First-principles data

We ran binary-encounter-Bethe (BEB) theory on G0W0 levels//ωB97X-D3(BJ) on gaseous CH2FCF3 (name: 1,1,1,2-tetrafluoroethane) (remark: not checked against measurements) and found that its total electron-impact ionization cross section at 200 eV is 7.69 Å², its total electron-impact ionization cross section at 500 eV is 5.09 Å² and its total electron-impact ionization cross section at 1000 eV is 3.24 Å². We ran optB86b-vdW on r²SCAN geometries on the point defect Sn_Ta in TaN (P-6m2, no. 187) (remark: not checked against measurements) and found that its solution energy (against bulk Sn and bulk Ta) is 5.16 eV. We ran harmonic transition-state theory on r²SCAN+rVV10//rev-vdW-DF2 on the decomposition of adsorbed SiCl4 to adsorbed SiCl3 and adsorbed Cl on silicon-terminated tetragonal WSi2(112) with 14.5 extra silicon atoms preadsorbed per square nanometer (A = 1.24 nm²) (remark: the same calculation in rev-vdW-DF2 missed its lab check on clean surfaces' barriers; an adsorbed state may be short-lived; the search may have missed a lower arrangement of the layer; the saddle is mainly another motion than the bond's breaking) and found that its log10 of the forward rate constant in s⁻¹ (200 °C) is 6.9, its log10 of the forward rate constant in s⁻¹ (300 °C) is 7.8 and its log10 of the forward rate constant in s⁻¹ (400 °C) is 8.5. When a Ga atom (with a share of the trapped electrons; neighbours O at 1.84, 1.90 and 1.99 Å; nearest metal In at 2.82 Å; 1.6 Å from the defect) at an O vacancy with one H 2.3 Å away (charge -1; as H on metal; the missing O was bonded to 4 In; the metals nearest to the vacant site are Ga at 1.6 Å, In at 2.2 Å, In at 2.3 Å, In at 2.6 Å and In at 3.7 Å) in amorphous In-Ga oxide (In:Ga = 3:1) is calculated with r²SCAN (remark: a learned potential made the glass; it may ionize in a larger cell; metals trap two of the electrons, and in HSE06 such forms are almost never as stable as charge +1), the gain of s electrons in the atom's sphere (relative to the same atom without the defect) is 0.11. We ran r²SCAN on the point defect Ar_i in HfZrO4 (P-1, no. 2) (chemically ordered alloy) (remark: this charge state isn't settled) and found that its Bader charge of the Ar atom (defect charge -1) is -0.11 e. We ran r²SCAN on the Se_P-V_In complex in InP (charge -2, atom: Se with 3 In at 2.65 Å, part of the defect) and found that its Bader charge of Se (ground state) is -0.67 e. We ran rev-vdW-DF2 on HCOOH on O-precovered Ru(0001) (5.9 O/nm²) (A = 1.02 nm²) and found that its net Bader charge on the adsorbate is 0.00 e, its work function change on adsorption is -0.68 eV and its highest harmonic wavenumber of the adsorbate is 3018 cm-1. We ran PBEsol on the band of the bend of OH bonded to Si (the 3rd highest in wavenumber of 6 such; one mode per cell) at the reacting site before the step Si-O-H* + HfCl4 → Si-O-HfCl3* + HCl (earlier: SiCl4 binds at O-H and loses Cl as HCl, then H2O replaces the grafted group's Cl with OH, releasing HCl (three times)) on OH-terminated α-cristobalite SiO2(101) with 4.9 single Si-OH groups per nm² (simulation cell of 1.6 nm²) (remark: not checked against measurements; rough, from few k-points) and found that its infrared intensity (per cell, summed over both in-plane directions) is 45 km/mol. We ran r²SCAN on an In atom (bonded to 5 O at 2.02 to 2.27 Å) in a-In-Zn-O (cation ratio In:Zn = 1:2) (no defects, quench #7) (remark: such values missed their lab check, which had only other elements; a learned potential made the glass) and found that its quadrupole coupling C_Q of ¹¹⁵In is 108 MHz and its field-gradient asymmetry η is 0.85. When a ferroelectric o-phase (Pca21) HfO2 (111) layer between two grounded Ru (0001) contacts (6 cation planes thick, hcp Ru strained to fit the film, abrupt single-domain model, polarization counted from cubic fluorite, with 1/2 O removed for each outermost cation at its top interface, polarized toward the top interface) is calculated with PBEsol with a finer k-mesh on r²SCAN+rVV10 geometries (remark: the same calculation in HSE06 missed its lab check), the electron barrier (interface that the polarization points away from) is 1.73 eV, the electron barrier (interface that the polarization points toward) is 1.58 eV, the hole barrier (interface that the polarization points away from) is 2.62 eV and the hole barrier (interface that the polarization points toward) is 2.77 eV. We ran RPBE on r²SCAN+rVV10 geometries on a ferroelectric o-phase (Pca21) Hf0.5Zr0.5O2 (001) layer between two grounded Mo (110) contacts (8-cation-plane film, ordered cation arrangement, bcc Mo electrodes strained in-plane to match the film, sharp interfaces, single domain, P referenced to the cubic fluorite phase and pointing up, H interstitial between cation planes 2 and 3 counted from the bottom, 1 per 79 Å², charge-neutral supercell) (remark: not checked against measurements) and found that its formation energy of the added H (relative to H2 at 0 K, uncorrected) is 1.43 eV. When interstitial Ta in cubic Sc2O3 (Ia-3) is calculated with DD-RSH-CAM (remark: a lower state may be missing; spin-orbit coupling matters here, and is left out; less sure for a partly filled d or f shell; an unsure finite-size correction; the host's gap may be too wide; this method missed its lab check), the transition level above valence band (+5/+4) is 3.57 eV and the transition level below conduction band (+5/+4) is 3.71 eV.